Calculated properties

MgTl2SnS4 (space group I-42m), Bi_Sn, 1 out of 4; r2SCAN+rVV10; net spin moment of the cell: 1 μB; largest spin moment on one atom: 0.175 μB
kagome-staircase nickel orthovanadate, Sb_Ni (site 1 of 2), 1 out of 6; r²SCAN (remark: doubtful); net spin moment of the cell: 7 μB; largest spin moment on one atom: 1.611 μB
KBa2O6I (space group R-3), K_Ba×, supercell size: 30 atoms; r2SCAN+rVV10; net spin moment of the cell: 1 μB; largest spin moment on one atom: 0.140 μB
KTaO3 (potassium tantalum oxide) (space group Cmmm), V_O× (site 3 of 3), supercell size: 30 atoms; r2SCAN+D3(BJ) (remark: doubtful: the moment doesn't fit the electron count, so bands are partly filled on this k-mesh); net spin moment of the cell: 1.369 μB; largest spin moment on one atom: 0.086 μB
GeSb2Te4 (GST-124) (space group R3m), Fe_Sb (site 2 of 2), 1 out of 8; LDA (remark: doubtful: the moment doesn't fit the electron count, so bands are partly filled on this k-mesh); net spin moment of the cell: 4.465 μB; largest spin moment on one atom: 3.169 μB
Tl2MnSnCl6 (space group R-3), In substituting for Mn, 1 in 4; GGA-PBEsol (remark: not the ground state; doubtful: the moment doesn't fit the electron count, so bands are partly filled on this k-mesh); net spin moment of the cell: 15 μB; largest spin moment on one atom: 4.382 μB
IrS2O8 (space group C2/m), N_O (site 1 of 3), 1 out of 24; rVV10; net spin moment of the cell: 2 μB; largest spin moment on one atom: 0.473 μB
GaAlP2 (space group Pmm2), V_Ga× (site 2 of 2), supercell size: 48 atoms; r²SCAN; net spin moment of the cell: 3 μB; largest spin moment on one atom: 0.368 μB
NiWO4 (space group P2/c), Ru substituting for Ni, 1 in 4; r²SCAN (remark: not the ground state); net spin moment of the cell: 6 μB; largest spin moment on one atom: 1.665 μB
akimotoite (MgSiO3) (space group R-3), As substituting for Mg, 1 in 8; r²SCAN; net spin moment of the cell: 1 μB; largest spin moment on one atom: 0.331 μB
triclinic CuWO4 (space group P-1), In substituting for Cu, 1 in 4; PBEsol+U (remark: not the ground state); net spin moment of the cell: 2 μB; largest spin moment on one atom: 0.537 μB
CaSc2MoO6 (space group R3), N substituting for O (4-fold site), 1 in 24; GGA-PBEsol; net spin moment of the cell: 7 μB
Ba2SrCaTe4 (space group P2/m), Bi_Te (next to 3 Ba, 2 Ca and 1 Sr), 1 out of 16; r²SCAN; net spin moment of the cell: 1 μB; largest spin moment on one atom: 0.496 μB
CsBr3 (space group R-3m), Se substituting for Br (2-fold site), 1 in 24; HSE; net spin moment of the cell: 1 μB; largest spin moment on one atom: 0.496 μB
Al2TeSe4 (space group I4/m), P_Se, 1 out of 16; LMBJ; net spin moment of the cell: 1 μB; largest spin moment on one atom: 0.364 μB
Sr2GeO4 (space group P21/m), neutral Sr vacancy (site 1 of 2), 28-atom cell; AM05; net spin moment of the cell: 2 μB; largest spin moment on one atom: 0.488 μB